amorphous In-Zn oxide (In:Zn = 5:1), In atom (neighbours O at 2.11, 2.12, 2.17, 2.24 and 2.39 Å; H at 1.81 Å; nearest metal In at 3.29 Å; 1.81 Å from the defect) at interstitial H (charge -1; as H on metal; nearest metals In at 1.8 Å, In at 2.1 Å, In at 2.8 Å, In at 3.1 Å and In at 3.2 Å) | HSE06 ΔSCF on r2SCAN geometries (remark: not checked against measurements; a learned potential made the glass; usually not the lowest form at this charge; without the cell's charged background, about 0.2 eV higher per unit of positive charge) | core-level In 3d binding-energy shift (relative to its element's mean in the defect-free film): -0.39 eV
ligand redistribution Pt(CH2CHCH2)2(g) + Ga(CH3)3(g) → Pt(CH2CHCH2)(CH3)(g) + Ga(CH2CHCH2)(CH3)2(g) | ωB97X-D3(BJ) | activation entropy at 298 K and 1 bar (from separated reactants, singlet path): -195.3 J/(mol K) | zero-point contribution to the activation enthalpy (from separated reactants, singlet path): 6.9 kJ/mol
AlN(10-10) with each topmost Al capped by one OH and each topmost N by one H, etch step *Al + *NH + HCl(g) + H2O(g) → *Al-Cl + *NH-H + H2O(g) (HCl splitting its H-Cl bond over Al and NH, with H2O as the proton's relay), supercell cross-section 0.93 nm² | r2SCAN+rVV10 (remark: not checked against measurements; a higher saddle may lie on the way; a lower path may exist; the saddle covers only a later part of the step; the surface is metastable, as it has a lower form) | activation barrier (from the adsorbed state): 2.29 eV | transition-state energy (relative to the separated reactants): 1.20 eV
β-Si3N4 (P63/m, #176), complex formed by Si-site Ti and the H interstitial (Ti_Si–H_i), spin state with total moment 1 μB for defect charge -2 and 0 μB for defect charge -3, metastable form of the defect at charge -2 | r2SCAN (remark: the pair isn't bound at some charges; such values missed their lab check) | emission width at 0 K (hole capture at charge -3): 0.66 eV
O vacancy in amorphous In–Sn–O with a cation ratio In:Sn of 5:1, Fermi level at the conduction band edge, relative to ½O2 | HISS (remark: a learned potential made the glass; not checked against measurements) | standard deviation over sites of the formation energy (charge +2): 0.74 eV
amorphous InZnO_x (In/Zn = 1/2), Zn atom (bonded to 4 O; 3.47 Å from the defect) at an O vacancy with two H 4.3 Å away (charge 0; as two H on metals; the missing O was bonded to 4 In; the metals nearest to the vacant site are In at 2.2 Å, In at 2.7 Å, In at 2.7 Å, In at 2.9 Å and Zn at 3.0 Å) | r2SCAN (remark: such values missed their lab check; a learned potential made the glass; includes a lasting rearrangement of the glass) | quadrupole coupling C_Q of ⁶⁷Zn: 24.4 MHz | field-gradient asymmetry η: 0.72
amorphous In2O3, O atom (bonded to 3 In; to 4 In without the defect; 3.94 Å from the defect) at an O vacancy (charge 0; the missing O was bonded to 4 In; nearest metals In at 1.9 Å, In at 2.1 Å, In at 2.3 Å, In at 2.8 Å and In at 3.9 Å) | r2SCAN (remark: such values missed their lab check; a learned potential made the glass; the structure isn't a minimum in HSE06; it may ionize in a larger cell) | quadrupole coupling C_Q of ¹⁷O: -4.41 MHz | field-gradient asymmetry η: 0.72
P adatom on single-layer 1T-SnS2 | HSE06+D3(BJ)//r2SCAN+rVV10 (remark: not checked against measurements) | adsorption energy from the free atom (negative if bound): -1.247 eV
Ga1 N1, complex formed by Ga-site Al and N-site F (Al_Ga–F_N), +1 charge state, S = 1/2, symmetry close to Cs | PBEsol on HSE06 geometries (remark: this charge is never the stable one) | net spin on all the Al atoms: 0.01 electrons | net spin on all the F atoms: 0.12 electrons | net spin on all the Ga atoms: 0.49 electrons | net spin on all the N atoms: 0.38 electrons
gaseous ReO2F3, name: trifluorodioxorhenium | G0W0@ωB97X-D3(BJ)//ωB97X-D3(BJ) (remark: not checked against measurements) | binding energy of occupied level 7 (counted from the highest, with levels of like energy grouped): 16.2 eV | binding energy of occupied level 8 (counted from the highest, with levels of like energy grouped): 16.8 eV | binding energy of occupied level 9 (counted from the highest, with levels of like energy grouped): 17.8 eV | binding energy of occupied level 10 (counted from the highest, with levels of like energy grouped): 18.1 eV | binding energy of occupied level 11 (counted from the highest, with levels of like energy grouped): 18.4 eV | binding energy of occupied level 12 (counted from the highest, with levels of like energy grouped): 18.9 eV
polar orthorhombic (Pca21) Hf0.5Zr0.5O2 with Mg on 6.25% of the cation sites and Ta on 12.5% of the cation sites, stress-free, one quasi-random Hf13Zr13Ta4Mg2O64 cell | r2SCAN+rVV10 | mean Born effective charge of Ta: 6.18 e | mean Born effective charge of Hf: 5.26 e | mean Born effective charge of Zr: 5.33 e | mean Born effective charge of Mg: 2.39 e | mean Born effective charge of O: -2.61 e
zinc-blende SiGe (F-43m, #216), complex formed by Ge-site Sn and a missing Si atom (Sn_Ge–v_Si), an ordered alloy, charge 0, spin 1, about C3v symmetry, nucleus: Ge with 3 Si at 2.40 to 2.45 Å, with the most spin, mean of 3 alike | HSE06 (remark: the ground state is unsure; probably depends on the cell's size; the isotropic part lacks core polarization) | isotropic ⁷³Ge hyperfine coupling a: -52.4 MHz | axial ⁷³Ge hyperfine coupling b (A∥ = a + 2b): -6.64 MHz
solid Cd(diglyme)(hfac)2, molecular crystal, space group P-1, 4 formula units per primitive cell | rev-vdW-DF2 | mean Cd-O bond length: 2.374 Å | shortest intermolecular O-H contact: 2.37 Å | shortest intermolecular F-H contact: 2.36 Å | shortest intermolecular C-H contact: 2.71 Å | shortest intermolecular Cd-C contact: 3.97 Å
Si–N bond rupture upon HF attack on the silicon nitride model compound Si(NH2)3-NH2 in aqueous media, 6 additional explicit H₂O, etchant at 1 mol L⁻¹, associative reaction path | LC-ωPBE-D3(BJ)/SMD//B3LYP-D4 (remark: this method missed its lab check; the change with temperature is unreliable; ωB97M-V's Si-N barriers are far below those from measured etch rates) | log10 of the Eyring rate per bond in s⁻¹ (80 °C, 1 mol/L of etchant): 9.1
4H-SiC (P63mc) with Be on 6.25% of the Si sites (3.0×10²¹ cm⁻³), periodic array of neutral dopants, site beside 4 C (hexagonal), at the undoped r2SCAN lattice, site symmetry 3m, no spin-orbit coupling | r2SCAN (remark: not checked against measurements; another form is close in energy, and other methods may prefer it; its carriers are neither clearly free nor bound) | shift of the conduction band edge on doping (aligned at the host's cores): 0.269 eV | spectral weight kept by the conduction band edge: 98 % | share of the conduction band edge on Be: 0.6 % | spin splitting of the conduction band edge (minority minus majority): 0.015 eV
clean monoclinic ZrO2(-111) slab, intact adsorbed EtCOOH, adsorbed at a surface density of 0.75 × 10¹⁴ per cm² | r2SCAN on r2SCAN+rVV10 geometries (remark: at best metastable, as a reacted form is lower; a bond of the surface opens) | shift of the vacuum level by the adsorbate (relative to the adsorbate-free surface): -0.19 eV